Simulation summary

| Compound | Case | Theory | Remark | Result |
|---|---|---|---|---|
| a-Si3N4 with 4.3 NH2/nm² and 4.3 NH/nm² | H2O adsorbed on a full inhibitor layer of 1,2,4-triazole (bound by triazole + NH2* → C2H2N3* + NH3; 3.4 per nm²), A = 1.16 nm², P = 10 Pa | transition-state theory on HSE06-D3(BJ)//r2SCAN+rVV10 | r2SCAN+rVV10 missed its lab check on layers' densities and losses; one patch of a glass that a learned potential made; the slab has a lower form | log10 of the equilibrium fractional coverage by the intact molecule at 250 °C, ignoring reactions -6.3 |
| clean (110) surface of tungsten | MoO2Cl2 adsorbed on a full inhibitor layer of aniline (bound by aniline → C6H6N* + ½ H2; 2.7 per nm²), A = 1.48 nm², P = 10 Pa | transition-state theory on r2SCAN+rVV10 | not checked against measurements; with estimated vibrations | log10 of the equilibrium fractional coverage by the intact molecule at 400 °C, ignoring reactions 0.0 |
| Mo(110)-(2×1)-O (0.5 ML, threefold hollow sites) | HfCl4 adsorbed on a full inhibitor layer of aniline (bound by aniline → C6H6N* + ½ H2; 3.9 per nm²), A = 1.82 nm², P = 10 Pa | transition-state theory on optB88-vdW//r2SCAN+rVV10 | not checked against measurements; with estimated vibrations | log10 of the equilibrium fractional coverage by the intact molecule at 250 °C, ignoring reactions -8.1 |
| amorphous HfO2 with 6.7 F per nm² | tetrakis(dimethylamido)hafnium adsorbed, 1.19 nm² cell, gas at 10 Pa | transition-state theory on optB88-vdW//r2SCAN+rVV10 | not checked against measurements; one patch of a glass that a learned potential made; the slab has a lower form | log10 of the equilibrium fractional coverage by the intact molecule at 250 °C, ignoring reactions 0.0 |